Formula; Symmetry; Theory; Result
monoclinic Rb2AcSbTe4; P2/m, monoclinic; r2SCAN+rVV10; cell volume per atom 40.1 A^3/atom
cubic Ra2CeReO6; Fm-3m, cubic; HSE06; calculated energy band gap 1.26 eV
tetragonal FeRh5Pd2; I4/mmm, tetragonal; r2SCAN; "elastic stiffness C11 327 GPa; elastic stiffness C12 196 GPa; elastic stiffness C13 185 GPa; elastic stiffness C33 312 GPa; elastic stiffness C44 137 GPa; elastic stiffness C66 148 GPa"
monoclinic K4In2Si8O21; P21/c, monoclinic; r2SCAN shifted to the HSE06 gap; "589 nm refractive index along an indicatrix axis inclined at 16° to a 1.56; refractive index at 589 nm for light polarized along b 1.57; refractive index at 589 nm at 54° to the c axis 1.58"
rhombohedral MgCrF6; R-3, rhombohedral; r2SCAN+U; magnetic moment 0.25 μ_B/atom
monoclinic Ba3Np2PuO9; C2/m, monoclinic; HSE06; calculated minimum direct band gap 2.85 eV
monoclinic FeCoP4; P2/m, monoclinic; r2SCAN; "average Bader charge of Fe 0.37 e; average Bader charge of Co 0.27 e; average Bader charge of P -0.16 e"
orthorhombic Au2Ga; Cmc21, orthorhombic; r2SCAN; N(EF) including spin-orbit coupling 0.17 per eV per atom
cubic MgUF6; Fm-3m, cubic; r2SCAN+U; "Vzz at the Mg nucleus -0.009 ×10²¹ V/m²; asymmetry parameter η of the Mg EFG tensor 0.00; Mg quadrupolar coupling constant CQ (absolute value) 0.045 MHz; highest-frequency Mg NQR line 0.014 MHz; Vzz at the F nucleus 5.11 ×10²¹ V/m²; asymmetry parameter η of the F EFG tensor 0.09"
tetragonal GaAlP2; P-4m2, tetragonal; r2SCAN+SOC; "spin-orbit split-off energy 0.070 eV; spin splitting ΔEVB 0.00 meV; energy separation of the spin-split conduction bands 3 meV"
Ca5Mg4Rh4; I4/m; r2SCAN; "first-neighbor distance r(Mg–Rh) 2.66 Å; first-neighbor distance r(Ca–Rh) 3.02 Å"
SrFe4Sn6; Fmm2; r2SCAN; magnetic moment 0.90 μ_B/atom
monoclinic BiSbTe3; P2/m, monoclinic; r2SCAN+rVV10; "B/G 1.58; speed of longitudinal sound waves 2.80 km s⁻¹; transverse speed of sound 1.64 km s⁻¹; average sound velocity 1.82 km s⁻¹; Debye temperature 167 K; κ_min 0.32 W m⁻¹ K⁻¹"
Hf3ZrO; Cm; r2SCAN; N(EF) 0.53 per eV per atom
orthorhombic CoTi6N4; Cmcm, orthorhombic; r2SCAN; "average Bader charge of Co -1.96 e; average Bader charge of Ti 1.56 e; average Bader charge of N -1.85 e"
monoclinic NaFeVTe3; P21/m, monoclinic; r2SCAN; "net magnetization 0.12 T; spin polarization P at the Fermi energy -37 %"
monoclinic Na3Mg2US6; C2/m, monoclinic; HSE06; calculated energy band gap 2.96 eV
Sc6IrPt5; Cmmm; r2SCAN; "absorptive part of the interband relative permittivity at 0.5 eV 29; absorptive part of the interband relative permittivity at 0.75 eV 14; absorptive part of the interband relative permittivity at 1 eV 11; absorptive part of the interband relative permittivity at 1.25 eV 7.1; absorptive part of the interband relative permittivity at 1.5 eV 6.5; absorptive part of the interband relative permittivity at 2 eV 6.8"
SrGaOsO6; P312; r2SCAN; conduction-band effective mass 3.00 m_0
monoclinic Y3MgNi; P21/m, monoclinic; r2SCAN; "yttrium 4d density of states at the Fermi energy per eV per yttrium atom 0.79; nickel 3d density of states at the Fermi energy per eV per nickel atom 0.31"
C22H18CuLu2N2O18; P-1; r2SCAN+rVV10; "N 2p PDOS per atom integrated over occupied states 3.4; band center ε_2p − E_VBM of occupied N states -5.18 eV; H 1s PDOS per atom integrated over occupied states 0.6; band center ε_1s − E_VBM of occupied H states -5.86 eV; Lu 5d PDOS per atom integrated over occupied states 1.2; band center ε_5d − E_VBM of occupied Lu states -4.74 eV"
colquiriite-type LiCaCrF6; -; r2SCAN+U; "bandgap pressure coefficient αP 14.1 meV/GPa; calculated derivative of the band gap with respect to ln V -1.00 eV; calculated volume deformation potential of the minimum direct band gap -1.03 eV; fractional change in magnetic moment per fractional change in volume 0.03; bulk modulus of elasticity 70.6 GPa"
tetragonal Sr2Sb2Te; I4/mmm, tetragonal; r2SCAN+rVV10; "absorptive part of the interband relative permittivity at 3 eV 3.9; absorptive part of the interband relative permittivity at 5 eV 10"
triclinic C12H18; P-1, triclinic; r2SCAN+rVV10; bulk modulus B 13 GPa